Calculated properties

We ran r2SCAN on an additional potassium atom in the amorphous Ta75Si25 matrix (relaxed from the largest voids, mean over sites) (remark: not checked against measurements; a learned potential made the glass) and found that its solution energy with respect to elemental bulk K is 6.31 eV. When interstitial H in amorphous In-Ga-Sn oxide (In:Ga:Sn = 4:1:1) (mean over sites) is calculated with HSE06 (relaxed in HSE06) (remark: a learned potential made the glass; not checked against measurements; the RPA puts such levels lower in energy), the level depth E_C − ε(+1/-1) with charge -1 limited to the hydride form is -1.33 eV. When an O atom (bonded to 3 Ga; 2.77 Å from the defect) at an O vacancy (charge 0; the missing O was bonded to 3 Ga; nearest metals Ga at 1.5 Å, Ga at 1.7 Å, Ga at 1.9 Å, Ga at 3.6 Å and Ga at 3.6 Å) in amorphous ternary oxide containing indium and gallium in a mole ratio of 1 to 5 is calculated with r2SCAN (remark: not checked against measurements; a learned potential made the glass; with the core hole its sign may differ), the initial-state O 1s core-level shift (CLS) from the mean O binding energy in the defect-free film is -0.49 eV and the initial-state contribution to the O 1s binding energy shift, referenced to the same atom with no defect present is -0.22 eV. When AlP (aluminum phosphide) in F-43m (in tension along [100], other stresses relaxed) is calculated with r2SCAN (remark: this method missed its lab check; in r2SCAN an instability sets in before the peak), the ideal tensile strength σ_ideal at the first Cauchy stress maximum is 34.6 GPa and the ratio of theoretical strength to Young's modulus (σ_th/E) is 0.369. We ran PBEsol on HSE06 geometries on Pd_Ti in rutile TiO2 (charge -1, spin 1/2, about D2h symmetry, nucleus: Ti with 6 O at 1.88 to 2.01 Å, 2.91 Å from the atom with the most spin, mean of 2 alike) and found that its ∫(ρ↑ − ρ↓) dV over the atom's Voronoi cell is 0.024 electrons. When the band of the rock of GeH3 bonded to Si (mixed with the motion of the slab's own bonds; 4 modes per cell) at the reacting site after the step Ge2H6(g) → GeH3* + GeH3* (at two neighbouring top atoms (bare Si and bare Si)) on otherwise H-saturated Si(111) surface (1.2 nm² cell) is calculated with r2SCAN+rVV10 (remark: not checked against measurements; the product may have lower forms; less sure, as it couples to atoms that were held), the surface-normal component of the infrared intensity per cell is 0.0 km/mol. We ran r2SCAN on HSE06 geometries on the Sc_Hf–Ti_Hf pair in HfZrO4 (hafnium zirconium oxide) in Pc (polar orthorhombic phase, Hf and Zr in alternate (001) planes, charge 0, spin 1/2, about C1 symmetry, nucleus: Zr with 7 O at 2.03 to 2.26 Å, 3.16 Å from the atom with the most spin) (remark: hardly checked against measurements for such a metal; a lower, rearranged state exists; the isotropic part lacks core polarization; in a test radical the isotropic part was over 25% off the all-electron value) and found that its b(⁹¹Zr) (axial hf coupling, A∥ = a + 2b) is -0.32 MHz. We ran ωB97M-V/SMD//B3LYP-D4 on H2SO4-induced splitting of In(OH)2(H2O)-AsH2 (InAs model cluster) at its In–As bond under aqueous conditions (3 further explicit waters, etchant at 1 mol/L, its parts already together, a path on which the metal first binds the new group) (remark: this method missed its lab check; the vibrations don't confirm a saddle; includes the metal's uptake of water; the metal may hold too few waters) and found that its ΔG‡(TS1) vs. separated reactants (In–O formation, 25 °C) is -71.8 kJ/mol. When a Zn atom (bonded to 4 O; 3.36 Å from the defect) at an O vacancy (charge 0; the missing O was bonded to 2 Ga and 1 Zn; nearest metals Zn at 1.5 Å, Ga at 1.9 Å, Ga at 2.4 Å, Zn at 3.2 Å and Zn at 3.4 Å) in amorphous ternary oxide containing gallium and zinc in a mole ratio of 1 to 2 is calculated with HSE06 on r2SCAN geometries (remark: such values missed their lab check; a learned potential made the glass), the ⁶⁷Zn C_Q is 19.9 MHz. We ran RPBE on diffusive transport of molybdenum in the bulk of ruthenium (remark: the same calculation in r2SCAN missed its lab check) and found that its relative energy of substitutional Mo, referenced to the most stable Mo state there is 0.00 eV and its energy of the Mo–vacancy complex on Ru sites above the most stable Mo configuration there is 2.65 eV. We ran LAK on r2SCAN geometries on an In atom (bonded to 5 O; to 6 O without the defect; 2.46 Å from the defect) at an O vacancy holding one H (charge -1; as H on metal; the missing O was bonded to 4 In; nearest metals In at 2.0 Å, In at 2.2 Å, In at 2.3 Å, In at 2.6 Å and Zn at 3.5 Å) in amorphous ternary oxide containing indium and zinc in a mole ratio of 2 to 1 (remark: such values missed their lab check, which had only other elements; a learned potential made the glass; it may ionize in a larger cell; metals trap two of the electrons, and in HSE06 such forms are almost never as stable as charge +1) and found that its C_Q(¹¹⁵In) is -115 MHz. We ran HSE06 (relaxed in HSE06) on O_i defect in amorphous In-Zn oxide, cation ratio In:Zn = 5:1 (mean over sites, Fermi level at the conduction band minimum, against ½O2) (remark: a learned potential made the glass; not checked against measurements, and a related check on crystals missed) and found that its formation energy of the defect in the -2 charge state is -0.33 eV. When SiICH3 adsorbed on Si-terminated HfSi(210) (axes b < c < a) is calculated with r2SCAN+rVV10//rev-vdW-DF2 (remark: the same calculation in rev-vdW-DF2 missed its lab check), the E_f (vs. CH4(g), SiH4(g), HI(g), H2(g)) is -1.75 eV. We ran r2SCAN on Sn_Y in cubic Y2O3 (on the Y site with 6 O neighbours at a mean 2.28 Å, net spin 0 μB at charge -1 and 1 μB at charge -2) (remark: one charge is never the lowest (negative U); from an extrapolated curve; such barriers missed their lab check, and real ones can be far lower) and found that its Marcus activation energy for electron capture by the defect in charge state -1 is 0.29 eV. We ran r2SCAN with semicore states on an O atom (bonded to 2 In, 1 Ga and 1 Zn at 1.97 to 2.17 Å) in amorphous In-Ga-Zn oxide (In:Ga:Zn = 1:2:1) (defect-free, quenched sample 8) (remark: such values missed their lab check; a learned potential made the glass) and found that its nuclear quadrupole coupling constant C_Q of ¹⁷O is 2.41 MHz. We ran BEEF-vdW on rescaled rev-vdW-DF2 geometries on atomic N adsorbed as a layer on the Al- and Ru-terminated (110) face of RuAl (5.3 N atoms/nm²) (remark: the same calculation in rev-vdW-DF2 missed its lab check on pure metals) and found that its reaction energy per N atom for NH3(g) → N* + 3/2 H2(g), negative if exothermic is 0.31 eV. When a C atom (bonded to O and Cr; one of 6 alike) of gaseous hexacarbonylchromium (Cr(CO)6) (isolated molecule) is calculated with all-electron r2SCAN ΔSCF on r2SCAN+rVV10 geometries, the C 1s binding energy shift relative to C bonded to 4 H in gas-phase CH4 is 2.68 eV. When Na_i in InAl3As4 (indium aluminum arsenide) in P-43m (an ordered alloy) is calculated with DD-RSH-CAM (remark: a lower state may be missing; this method missed its lab check), the highest stable charge state is 1 e and the minimum stable charge state is 0.00 e. We ran DLPNO-CCSD(T)/CBS//B3LYP-D4 plus ωB97M-V/SMD solvation on Si-H bond cleavage in SiH(GeH3)(OH)-H (a cluster model of SiGe) by F⁻ in aqueous solution (3 further explicit waters, etchant at 1 mol/L, associative path) (remark: this method missed its lab check) and found that its ΔG_RC relative to isolated reactants (T = 25 °C) is 13.6 kJ/mol, its G(first intermediate, adduct) − G(separated reactants) at 25 °C is 35.2 kJ/mol, its ΔG(IM2) relative to isolated reactants (bond cleaved, new group on central atom, T = 25 °C) is 86.1 kJ/mol, its Gibbs free energy of TS3 (2 H transfers) relative to the separated reactants at 25 °C is 91.3 kJ/mol and its ΔG of the product complex vs. separated reactants (25 °C) is -48.5 kJ/mol. We ran harmonic transition-state theory on RPBE//rev-vdW-DF2 on CH3CH2OH(ad) → CH3CHOH(ad) + H(ad) on EtCp/Ir(111) (EtCp precoverage 1.9 × 10¹⁴ cm⁻²) (1.61 nm² cell) and found that its log10 k_fwd (s⁻¹) at 200 °C is 4.8, its log10 k_fwd (s⁻¹) at 300 °C is 6.1, its log10 k_fwd (s⁻¹) at 400 °C is 7.0 and its log10 of the reverse reaction rate per site in s⁻¹ at unit coverages and 300 °C is 6.0. When a single indium adatom on the bare NiSi(010) surface indexed in the Pnma setting with b as the smallest lattice parameter is calculated with transition-state theory on RPBE with r2SCAN+rVV10's prefactor (remark: the same calculation in r2SCAN+rVV10 missed its lab check on barriers; probably depends on the cell's size; the thin slab distorts; the surface is metastable, as it has a lower form), the per-path rate constant for hopping in the direction with the second-lowest barrier at 25 °C is 3200 s⁻¹, the per-path rate constant for hopping in the direction with the second-lowest barrier at 100 °C is 220000 s⁻¹, the per-path rate constant for hopping in the direction with the second-lowest barrier at 250 °C is 2.9e+07 s⁻¹ and the per-path rate constant for hopping in the direction with the second-lowest barrier at 400 °C is 4.3e+08 s⁻¹. We ran LDA on r2SCAN+rVV10 geometries on a shorted capacitor of polar (Pca21) Hf0.5Zr0.5O2 (001) between W(110) electrodes (8 cation planes thick, ordered alloy, bcc W strained to fit the film, abrupt single-domain model, polarization counted from cubic fluorite, polarized from bottom to top, with one added H atom between cation planes 6 and 7 from the bottom, one per 79 Å², neutral cell) (remark: not checked against measurements) and found that its ΔE_f(added H), H2 reference at 0 K, uncorrected is 0.55 eV. We ran r2SCAN on an In atom (bonded to 4 O and 1 H; to 5 O without the defect; 2.34 Å from the defect) at an O vacancy holding two H (charge +2; as one H on metal and a hydroxyl; the missing O was bonded to 2 In and 2 Zn; nearest metals Zn at 1.8 Å, In at 2.4 Å, In at 2.4 Å, Zn at 2.8 Å and Zn at 3.6 Å) in amorphous ternary oxide containing indium and zinc in a mole ratio of 1 to 5 (remark: not checked against measurements; a learned potential made the glass; without the cell's charged background, about 0.2 eV higher per unit of positive charge; with the core hole its sign may differ) and found that its initial-state In 1s core-level shift (CLS) from the mean In binding energy in the defect-free film is 0.52 eV and its initial-state contribution to the In 1s binding energy shift, referenced to the same atom with no defect present is 0.32 eV. When the reaction 9 Cu(P(CH3)3)Cp(g) + 15/2 [AlH(CH3)2]2(g) → Cu9Al4(s) + 3 Al(CH3)2Cp(g) + 8 Al(CH3)3(g) + 6 CpH(g) + 9 P(CH3)3(g) + 9/2 H2(g) is calculated with r2SCAN+rVV10//rev-vdW-DF2 (remark: this method missed its lab check, putting depositions too far uphill), the electronic energy of reaction is -1.29 eV, the Gibbs reaction energy at 200 °C, all gases at 1 bar each is -11.01 eV, the Gibbs reaction energy at 300 °C, all gases at 1 bar each is -12.90 eV and the Gibbs reaction energy at 400 °C, all gases at 1 bar each is -14.76 eV.